| crystal | space group | functional | result |
|---|---|---|---|
| Y6Mg2C | C2/m | r2SCAN | n(Y 4d) per atom summed over filled states 2.1; Y 4d-band center vs. EF (occupied states) -1.20 eV; n(C 2p) per atom summed over filled states 3.4; C 2p-band center vs. EF (occupied states) -2.61 eV |
| Sc2Mg2Ag2CdTl | P-4m2 | r2SCAN | n(Sc 3d) per atom summed over filled states 2.1; Sc 3d-band center vs. EF (occupied states) -1.58 eV; n(Ag 4d) per atom summed over filled states 9.8; Ag 4d-band center vs. EF (occupied states) -5.19 eV; n(Cd 4d) per atom summed over filled states 9.9; Cd 4d-band center vs. EF (occupied states) -9.16 eV |
| Zn4CuRh3 | I4/mmm | r2SCAN | n(Rh 4d) per atom summed over filled states 8.8; Rh 4d-band center vs. EF (occupied states) -2.15 eV; n(Cu 3d) per atom summed over filled states 9.8; Cu 3d-band center vs. EF (occupied states) -3.05 eV; n(Zn 3d) per atom summed over filled states 10; Zn 3d-band center vs. EF (occupied states) -7.08 eV |
| Zn2MgCs2S4 | C2/m | r2SCAN+rVV10 | n(Cs 5p) per atom summed over filled states 6.0; VBM-referenced center of mass of the occupied Cs 5p partial DOS -8.04 eV; n(Zn 3d) per atom summed over filled states 10; VBM-referenced center of mass of the occupied Zn 3d partial DOS -6.02 eV; n(S 3p) per atom summed over filled states 5.3; VBM-referenced center of mass of the occupied S 3p partial DOS -1.75 eV |
| UPd3Cs2S6 | Fmmm | r2SCAN+rVV10 | n(Cs 5p) per atom summed over filled states 6.0; VBM-referenced center of mass of the occupied Cs 5p partial DOS -8.63 eV; n(Pd 4d) per atom summed over filled states 8.8; VBM-referenced center of mass of the occupied Pd 4d partial DOS -3.29 eV; n(U 6d) per atom summed over filled states 2.5; n(U 5f) per atom summed over filled states 2.8 |
| CeTlBr4 | C2/c | r2SCAN+U | n(Tl 6s) per atom summed over filled states 2.0; VBM-referenced center of mass of the occupied Tl 6s partial DOS -3.84 eV; n(Tl 6p) per atom summed over filled states 0.7; n(Ce 5d) per atom summed over filled states 1.6; n(Ce 4f) per atom summed over filled states 1.2; VBM-referenced center of mass of the occupied Ce 4f partial DOS -0.13 eV |
| ZrScCSe | P63mc | r2SCAN | n(Sc 3d) per atom summed over filled states 1.8; Sc 3d-band center vs. EF (occupied states) -2.83 eV; n(Zr 4d) per atom summed over filled states 2.8; n(C 2p) per atom summed over filled states 3.4; C 2p-band center vs. EF (occupied states) -2.81 eV; n(Se 4p) per atom summed over filled states 4.7 |
| Bi3Au2Ba2 | C2/m | r2SCAN+rVV10 | n(Bi 6p) per atom summed over filled states 3.7; Bi 6p-band center vs. EF (occupied states) -2.57 eV |
| ZnSO4·4H2O | P21/c | r2SCAN+rVV10 | n(O 2p) per atom summed over filled states 5.0; VBM-referenced center of mass of the occupied O 2p partial DOS -3.24 eV |
| CuScSnSe3 | P21/m | r2SCAN | n(Se 4p) per atom summed over filled states 4.7; VBM-referenced center of mass of the occupied Se 4p partial DOS -3.13 eV |
| NbTaSnO6 | P-31c | r2SCAN | n(Nb 4d) per atom summed over filled states 2.5; VBM-referenced center of mass of the occupied Nb 4d partial DOS -5.67 eV; n(O 2p) per atom summed over filled states 4.9; VBM-referenced center of mass of the occupied O 2p partial DOS -4.35 eV |
| AcTl3As2O6 | P-3m1 | r2SCAN | n(Ac 5f) per atom summed over filled states 0.6; VBM-referenced center of mass of the occupied Ac 5f partial DOS -3.05 eV; n(As 4s) per atom summed over filled states 1.2; VBM-referenced center of mass of the occupied As 4s partial DOS -7.36 eV; n(As 4p) per atom summed over filled states 1.8; VBM-referenced center of mass of the occupied As 4p partial DOS -3.80 eV |
| Mo2CrTe4Se2 | R3m | r2SCAN+rVV10 | n(Te 5p) per atom summed over filled states 4.0; Te 5p-band center vs. EF (occupied states) -3.02 eV; n(Se 4p) per atom summed over filled states 4.4; Se 4p-band center vs. EF (occupied states) -2.91 eV |
| ordered Sr0.2Ca0.8S | C2/m | r2SCAN | n(S 3p) per atom summed over filled states 5.5; VBM-referenced center of mass of the occupied S 3p partial DOS -1.34 eV |
| Sn2AcRbCl8 | P-1 | r2SCAN+rVV10 | n(Rb 4p) per atom summed over filled states 6.0; VBM-referenced center of mass of the occupied Rb 4p partial DOS -9.47 eV; n(Ac 6d) per atom summed over filled states 1.5; n(Ac 5f) per atom summed over filled states 0.4; VBM-referenced center of mass of the occupied Ac 5f partial DOS -2.06 eV; n(Sn 5s) per atom summed over filled states 1.8 |
| La2IrSn3 | Cm | r2SCAN | n(Sn 5s) per atom summed over filled states 1.4; Sn 5s-band center vs. EF (occupied states) -7.47 eV; n(Sn 5p) per atom summed over filled states 2.6; Sn 5p-band center vs. EF (occupied states) -2.69 eV |
| VMoS4 | P-6m2 | r2SCAN+rVV10 | n(V 3d) per atom summed over filled states 3.8; V 3d-band center vs. EF (occupied states) -2.86 eV; n(Mo 4d) per atom summed over filled states 5.1; Mo 4d-band center vs. EF (occupied states) -3.48 eV; n(S 3p) per atom summed over filled states 4.3; S 3p-band center vs. EF (occupied states) -3.58 eV |
| KScPuBr6 | P-31c | r2SCAN+U | n(Br 4p) per atom summed over filled states 5.4; VBM-referenced center of mass of the occupied Br 4p partial DOS -4.76 eV |
| V2WSe6 | C2/m | r2SCAN+rVV10 | n(V 3d) per atom summed over filled states 3.8; V 3d-band center vs. EF (occupied states) -2.30 eV; n(W 5d) per atom summed over filled states 4.9; W 5d-band center vs. EF (occupied states) -3.40 eV; n(Se 4p) per atom summed over filled states 4.3; Se 4p-band center vs. EF (occupied states) -3.41 eV |
| InAg2YS4 | Imma | r2SCAN | n(S 3p) per atom summed over filled states 4.8; VBM-referenced center of mass of the occupied S 3p partial DOS -2.71 eV |
| Al2CoTa3N | Fd-3m | r2SCAN | n(Ta 5d) per atom summed over filled states 3.9; Ta 5d-band center vs. EF (occupied states) -3.05 eV; n(Co 3d) per atom summed over filled states 7.9; Co 3d-band center vs. EF (occupied states) -2.10 eV; n(Al 3p) per atom summed over filled states 2.4; Al 3p-band center vs. EF (occupied states) -3.73 eV |
| InAuPt2 | I4/mmm | r2SCAN | n(Pt 5d) per atom summed over filled states 9.1; Pt 5d-band center vs. EF (occupied states) -2.99 eV; n(Au 5d) per atom summed over filled states 9.7; Au 5d-band center vs. EF (occupied states) -4.63 eV; n(In 5s) per atom summed over filled states 1.2; In 5s-band center vs. EF (occupied states) -6.78 eV |
| CdYCsS3 | Cmcm | r2SCAN+rVV10 | n(Cs 5p) per atom summed over filled states 6.0; VBM-referenced center of mass of the occupied Cs 5p partial DOS -7.50 eV; n(Y 4d) per atom summed over filled states 1.8; n(Cd 4d) per atom summed over filled states 10; VBM-referenced center of mass of the occupied Cd 4d partial DOS -7.70 eV; n(S 3p) per atom summed over filled states 5.0 |
| Li2MgTl | Fm-3m | r2SCAN | n(Tl 6s) per atom summed over filled states 1.6; Tl 6s-band center vs. EF (occupied states) -6.79 eV; n(Tl 6p) per atom summed over filled states 3.4; Tl 6p-band center vs. EF (occupied states) -1.79 eV |